DFT results

tetragonal AlAsIn2Sb2 (I-4m2) was studied in rSCAN, where its volume equals 31.0 Å³ per atom.